Computed values

crystal	case	theory	remark	lattice thermal conductivity at 300 K (with only the defect's force-constant change) [W/(m K)]
3C-silicon carbide	Ba-on-C substitution (Ba_C), [defect] = 1×10²⁰ cm⁻³, q = +4, ignoring scattering from mobile carriers	r²SCAN + T-matrix and Boltzmann transport	this method missed its lab check on dopants that give free carriers; the defect's scattering is probably a little low	212